Simulation summary

With DFT (r2SCAN), we obtain for intermetallic MnRhIr [I4mm] a largest atomic magnetic moment of 3.52 μ_B, a net magnetization of 0.00 T, an abs((N_↑ − N_↓)/(N_↑ + N_↓)) at EF of 0.0 % and a ferromagnetic stabilization energy relative to the lowest competing magnetic order of -351 meV per magnetic atom. With r²SCAN+rVV10, we obtain for HgAuI3 [P21] (no spin) a shear elastic modulus of 5.5 GPa and a Young's modulus of 14.5 GPa. Calculations on CoMn2F6 [Immm] with r²SCAN+U yield a magnetization M of 0.8 Bohr magnetons per atom. With hybrid DFT (HSE06), we obtain for the potassium sodium oxide K4Na2O3 [C2/m] a magnetization M of 0.0 Bohr magnetons per atom. Calculations on the zirconium nickel phosphide Zr2NiP2 [P6_3/mmc] with DFT (r2SCAN) yield a density ρ of 6.27 g/cc, a cohesion energy of 5.98 eV atom⁻¹ and a DOS at the Fermi level of 0.15 per eV per atom. Calculations on intermetallic TaMnFeBe [F-43m] with DFT (r2SCAN) yield an E_f of 0.1 eV atom⁻¹. With r²SCAN+rVV10, we obtain for Hg2PO3F (mercury(I) monofluorophosphate) [Ibam] a bulk modulus K of 49 GPa. With hybrid DFT (HSE06), we obtain for GeO6Si2 [C2] a theoretical minimum direct band gap of 6.99 eV.